DFT results

Al5IrFe4 (P4/mmm); DFT (PBEsol); polycrystalline transverse sound velocity 3.904 km/s; θ_D from the mean sound velocity 565.8 K
MoTaTe4 (Pmn2_1); DFT-LDA (remark: doubtful: it includes the strain energy of another functional's geometry); formation energy from the elements -0.32 eV per atom
TiVO4, (010) film, about 8 Å thick ({100} on the underlying tetragonal axes); DFT (PBEsol); largest on-site spin moment 0.789 μB
chalcopyrite SnCdAs2 (I-42d), Bi dopant on a Cd site, 1 of 8 replaced; HSE06 hybrid DFT (remark: doubtful: it includes the strain energy of another functional's geometry); substitution energy E_sub 2.10 eV
VZrN2 (P4/mmm); DFT-LDA; theoretical E_gap 0.00 eV
PtSnGe(110) (F-43m), 4.4 Å slab; r²SCAN+SOC; DOS within ~0.2 eV of E_F 0.437 states/eV per atom
GaHf5(010) (Cmmm), 6.5 Å slab; r²SCAN+SOC; DOS within ~0.2 eV of E_F 1.747 states/eV per atom
SnAuMg2 (P4/mmm), Ni dopant on an Au site, 1 of 8 replaced; DFT-LDA (remark: doubtful); DOS within ~0.4 eV of E_F 0.338 states/eV per atom
CuIrBa(100) (C2/m), 15.9 Å slab; MS1; DOS within ~0.2 eV of E_F 0.464 states/eV per atom
Rb2Sb2Al2O7 (P-3m1), N substituting for O (5-fold site), 1 in 14; Hartree-Fock; M_tot per cell 1 μB; largest on-site spin moment 0.653 μB
SnAuNiSb (P3m1); r2SCAN meta-GGA; formation energy from the elements -0.18 eV per atom
TiMoGa (I4mm), Al substituting for Ga, 1 in 9; DFT (PBEsol); DOS within ~0.4 eV of E_F 0.920 states/eV per atom